DFT results

HSE06 hybrid DFT run on CaAlGa3O7 [P1], +2% uniaxial strain parallel to [010] finished: a = 5.566 Å, b-axis lattice constant = 8.101 Å, c lattice constant = 7.896 Å, D_calc = 4.020 g/cc, mean distance to the closest neighbouring atom = 1.838 Å, shortest bond length from O to its first coordination sphere = 1.730 Å
LAK run on Mo3WN2 [Pmm2] (remark: doubtful: it includes the strain energy of another functional's geometry) finished: E_mix (ref. Mo2N and W2N, both Pmmn) = -10.95 meV/atom
PET-OMat-S+D3(BJ) (machine-learned potential) run on Rb2PdH6 [Fm-3m], +1.6% uniaxial strain parallel to [110] finished: average volume per atom = 17 Å³ per atom
r2SCAN meta-GGA run on SbAlNP [P2221] finished: D_calc = 4.367 g/cc, mean distance to the closest neighbouring atom = 2.149 Å, a = 5.045 Å, b-axis lattice constant = 5.636 Å, c lattice constant = 5.182 Å, mean bond length between the Sb site and its 4 nearest neighbours = 2.521 Å